Simulation summary

HISS gives amorphous InGaZnO4 (quenching rate = 270 K/ps) with one O atom replaced by F (fourfold oxygen site, bonds before substitution 1.88 and 1.91 Å to Ga, 2.09 Å to Zn and 2.28 Å to In, εF at the CBM, ½F2 and ½O2 as references) (remark: a learned potential made the glass; not checked against measurements; one site in one model; may include the glass's own relaxation) a formation energy of the defect in the +1 charge state of -0.13 eV.